formula, symmetry, system, functional, remark, surface energy [J/m²]
MgB4, Pnma, "(001) surface, 3.7 Å film", SCAN+rVV10, doubtful: it includes the strain energy of another functional's geometry, 2.44
Ti2Ni2GeSi(010), Pmc2_1, film 7.0 angstroms in thickness, HISS, doubtful: it includes the strain energy of another functional's geometry, 2.72